First-principles data

With RPBE//r²SCAN+rVV10, we obtain for the removal of one surface atom as NiI2(g) on iodine-modified NiSi(010) (initially bare, 7.1 adsorbed I/nm², Pnma indexing with b as the smallest lattice constant) (surface unit cell of 1.13 nm²) (remark: not checked against measurements; a rebuilt layer, which a real surface needn't reach; an upper bound; the starting surface has a lower form) an E_removal (easiest site found, any ligands from the surface) of 2.05 eV. Calculations on the removal of one surface atom as WCl5(g) on initially bare W(110), after adsorbing 7.1 Cl per nm² (0.85 nm² cell) with r²SCAN+rVV10 (remark: not checked against measurements; an upper bound) yield an E_removal (easiest site found, any ligands from the surface) of 11.07 eV. With HSE06//r²SCAN+rVV10, we obtain for the removal of one surface atom as NH3(g) on β-Si3N4(0001) with 6.0 NH2 and 6.0 NH per nm², after adsorbing 1.3 HCl per nm² (1.50 nm² cell) (remark: not checked against measurements; an upper bound) an E_removal (easiest site found, any ligands from the surface) of 0.67 eV. With HSE06//r²SCAN+rVV10, we obtain for the removal of one surface atom as SiF2(g) on Si(111), with one H on each top Si atom, after replacing 5.2 H per nm² by F (1.15 nm² cell) (remark: not checked against measurements; an upper bound) an E_removal (easiest site found, any ligands from the surface) of 5.27 eV. Calculations on the removal of one surface atom as GaCl3(g) on initially clean amorphous InGaZnO4 after adsorption of 6.0 HCl/nm² (surface unit cell of 1.16 nm²) with rev-vdW-DF2//r²SCAN+rVV10 (remark: not checked against measurements; a rebuilt layer, which a real surface needn't reach; an upper bound; one patch of a glass that a learned potential made) yield an E_removal (easiest site found, any ligands from the surface) of 3.09 eV. Calculations on the removal of one surface atom as H2O(g) on amorphous SiO2 with OH (rearranged, 4.1 HCl adsorbed per nm²) (surface unit cell of 1.45 nm²) with rev-vdW-DF2//r²SCAN+rVV10 (remark: not checked against measurements; a rebuilt layer, which a real surface needn't reach; an upper bound; one patch of a glass that a learned potential made) yield an E_removal (easiest site found, any ligands from the surface) of 0.83 eV. Calculations on the removal of one surface atom as TiO2(g) on initially bare TiN(100), after replacing 2.8 N per nm² by 2 O each (0.71 nm² cell) with rev-vdW-DF2//r²SCAN+rVV10 (remark: not checked against measurements; a rebuilt layer, which a real surface needn't reach; an upper bound) yield an E_removal (easiest site found, any ligands from the surface) of 5.70 eV. With HSE06//r²SCAN+rVV10, we obtain for the removal of one surface atom as GeBr4(g) on initially bare Si0.5Ge0.5(100), with buckled dimers (p(2×2)), after adsorbing 9.8 Br per nm² (surface unit cell of 1.23 nm²) (remark: not checked against measurements; a rebuilt layer, which a real surface needn't reach; an upper bound; one random arrangement of the alloy) an E_removal (easiest site found, any ligands from the surface) of 1.38 eV. With r²SCAN+rVV10, we obtain for the removal of one surface atom as Cu(g) on I-covered Cu(100) at a coverage of 3.9 I atoms/nm², starting from the clean surface (surface unit cell of 1.01 nm²) (remark: not checked against measurements; an upper bound) an E_removal (easiest site found, any ligands from the surface) of 4.65 eV. Calculations on the removal of one surface atom as SO2(g) on 1L-MoS2 after S → O exchange of 8.6 S per nm² (surface unit cell of 1.40 nm²) with rev-vdW-DF2//r²SCAN+rVV10 (remark: not checked against measurements; an upper bound) yield an E_removal (easiest site found, any ligands from the surface) of 8.60 eV. Calculations on the removal of one surface atom as H2O(g) on α-Al2O3(0001) following HCl adsorption on the bare surface to θ = 2.9 nm⁻² (surface unit cell of 1.37 nm²) with HSE06//r²SCAN+rVV10 (remark: not checked against measurements; an upper bound) yield an E_removal (easiest site found, any ligands from the surface) of 2.51 eV. Calculations on the removal of one surface atom as H2O(g) on amorphous HfO2 with a starting OH coverage of 6.7 nm⁻² and an adsorbed HCl loading of 5.0 nm⁻² (surface unit cell of 1.20 nm²) with rev-vdW-DF2//r²SCAN+rVV10 (remark: not checked against measurements; a rebuilt layer, which a real surface needn't reach; an upper bound; one patch of a glass that a learned potential made) yield an E_removal (easiest site found, any ligands from the surface) of 0.73 eV. Calculations on the removal of one surface atom as CH2(g) on initially bare diamond(100), with symmetric dimers (2×1), after adsorbing 4.0 H per nm² (1.01 nm² cell) with rev-vdW-DF2//r²SCAN+rVV10 (remark: not checked against measurements; an upper bound; its electronic state is in doubt; r2SCAN+rVV10's magnetism here may be an artefact) yield an E_removal (easiest site found, any ligands from the surface) of 10.38 eV. Calculations on the removal of one surface atom as GeBr4(g) on bare buckled-dimer Ge(100), p(2×2) cell, following HBr adsorption to 6.3 × 10¹⁴ molecules cm⁻² (surface unit cell of 1.28 nm²) with HSE06//r²SCAN+rVV10 (remark: not checked against measurements; a rebuilt layer, which a real surface needn't reach; an upper bound) yield an E_removal (easiest site found, any ligands from the surface) of 2.98 eV. With rev-vdW-DF2//r²SCAN+rVV10, we obtain for the removal of one surface atom as H2O(g) on initially bare (110)-oriented rutile TiO2 after a surface uptake of 2.6 × 10¹⁴ HF/cm² (surface unit cell of 1.15 nm²) (remark: not checked against measurements; a rebuilt layer, which a real surface needn't reach; an upper bound; sensitive to the slab's thickness) an E_removal (easiest site found, any ligands from the surface) of 1.08 eV. With RPBE//r²SCAN+rVV10, we obtain for the removal of one surface atom as TaO(g) on initially bare cubic TaN(100), after replacing 2.6 N per nm² by O (surface unit cell of 0.77 nm²) (remark: not checked against measurements; a rebuilt layer, which a real surface needn't reach; an upper bound; r2SCAN+rVV10's magnetism here may be an artefact; the starting surface has a lower form) an E_removal (easiest site found, any ligands from the surface) of 5.57 eV. With r²SCAN+rVV10, we obtain for the removal of one surface atom as AlH3(g) on initially bare RuAl(110), after adsorbing 8.0 H per nm² (1.00 nm² cell) (remark: not checked against measurements; an upper bound; r2SCAN+rVV10's magnetism here may be an artefact) an E_removal (easiest site found, any ligands from the surface) of 7.70 eV. Calculations on the removal of one surface atom as Ru(g) on initially bare Ru(0001), after adsorbing 15.9 F per nm² (0.76 nm² cell) with RPBE//r²SCAN+rVV10 (remark: not checked against measurements; an upper bound) yield an E_removal (easiest site found, any ligands from the surface) of 5.68 eV. Calculations on the removal of one surface atom as InF(g) on InP(110) surface carrying 8.2 adsorbed fluorine atoms per nm², with no adsorbates beforehand (surface unit cell of 1.47 nm²) with RPBE//r²SCAN+rVV10 (remark: not checked against measurements; a rebuilt layer, which a real surface needn't reach; an upper bound) yield an E_removal (easiest site found, any ligands from the surface) of 2.59 eV. With RPBE//r²SCAN+rVV10, we obtain for the removal of one surface atom as H2O(g) on amorphous Ta2O5 with OH (rearranged, 4.7 HF adsorbed per nm²) (surface unit cell of 1.27 nm²) (remark: not checked against measurements; a rebuilt layer, which a real surface needn't reach; an upper bound; one patch of a glass that a learned potential made) an E_removal (easiest site found, any ligands from the surface) of 0.52 eV. Calculations on the removal of one surface atom as AlBr3(g) on NiAl(110) surface carrying 8.7 adsorbed bromine atoms per nm², with no adsorbates beforehand (surface unit cell of 0.92 nm²) with r²SCAN+rVV10 (remark: not checked against measurements; an upper bound) yield an E_removal (easiest site found, any ligands from the surface) of 2.62 eV. Calculations on the removal of one surface atom as AlF(g) on initially bare Al(111), after adsorbing 3.6 F per nm² (0.83 nm² cell) with RPBE//r²SCAN+rVV10 (remark: not checked against measurements; a rebuilt layer, which a real surface needn't reach; an upper bound) yield an E_removal (easiest site found, any ligands from the surface) of 1.64 eV. With RPBE//r²SCAN+rVV10, we obtain for the removal of one surface atom as MoF4(g) on initially bare Mo(100), after adsorbing 7.6 F per nm² (0.79 nm² cell) (remark: not checked against measurements; an upper bound; r2SCAN+rVV10's magnetism here may be an artefact) an E_removal (easiest site found, any ligands from the surface) of 5.46 eV. Calculations on the removal of one surface atom as H2O(g) on initially clean MgO(100) with 11.4 adsorbed HCl molecules per nm² (surface unit cell of 1.41 nm²) with HSE06//r²SCAN+rVV10 (remark: not checked against measurements; a rebuilt layer, which a real surface needn't reach; an upper bound) yield an E_removal (easiest site found, any ligands from the surface) of 0.92 eV. With r²SCAN+rVV10, we obtain for the removal of one surface atom as Co(g) on clean CoSi2(111) surface terminated by a Si-Co-Si trilayer (surface unit cell of 1.10 nm²) (remark: not checked against measurements; an upper bound) an E_removal (easiest site found, any ligands from the surface) of 6.18 eV. Calculations on the removal of one surface atom as Ag(g) on Cl-covered Ag(111) at a coverage of 6.9 Cl atoms/nm², starting from the clean surface (surface unit cell of 0.86 nm²) with RPBE//r²SCAN+rVV10 (remark: not checked against measurements; an upper bound) yield an E_removal (easiest site found, any ligands from the surface) of 1.80 eV. Calculations on the removal of one surface atom as H2O(g) on bixbyite-type Y2O3(111) with 3.1 HCl per nm² adsorbed on the clean surface (surface unit cell of 1.94 nm²) with HSE06//r²SCAN+rVV10 (remark: not checked against measurements; a rebuilt layer, which a real surface needn't reach; an upper bound) yield an E_removal (easiest site found, any ligands from the surface) of 1.67 eV. With r²SCAN+rVV10, we obtain for the removal of one surface atom as Ga(g) on bare GaAs(110) (1.35 nm² cell) (remark: not checked against measurements; an upper bound) an E_removal (easiest site found, any ligands from the surface) of 5.01 eV. Calculations on the removal of one surface atom as PtO2(g) on O-covered Pt(111) at a coverage of 7.5 O atoms/nm², starting from the clean surface (surface unit cell of 0.80 nm²) with RPBE//r²SCAN+rVV10 (remark: not checked against measurements; a rebuilt layer, which a real surface needn't reach; an upper bound) yield an E_removal (easiest site found, any ligands from the surface) of 2.57 eV. With rev-vdW-DF2//r²SCAN+rVV10, we obtain for the removal of one surface atom as Si(g) on 4H-SiC(0001), with one H on each top Si atom, after adsorbing 6.1 O per nm² (0.98 nm² cell) (remark: not checked against measurements; a rebuilt layer, which a real surface needn't reach; an upper bound; on the hexagonally stacked one of this polytype's two terraces; this coverage is unstable against its neighbours, or a lower structure was missed) an E_removal (easiest site found, any ligands from the surface) of 10.98 eV. With r²SCAN+rVV10, we obtain for the removal of one surface atom as AlCl3(g) on AlN(10-10), with one NH2 on each top Al and one H on each top N, after replacing 6.5 NH2 per nm² by Cl (0.93 nm² cell) (remark: not checked against measurements; an upper bound) an E_removal (easiest site found, any ligands from the surface) of 6.47 eV. With RPBE//r²SCAN+rVV10, we obtain for the removal of one surface atom as ZnF2(g) on rearranged fluorinated wurtzite ZnO(10-10) with surface F, after 1.5 O/nm² are each replaced by 2 F (surface unit cell of 1.34 nm²) (remark: not checked against measurements; a rebuilt layer, which a real surface needn't reach; an upper bound) an E_removal (easiest site found, any ligands from the surface) of 1.75 eV.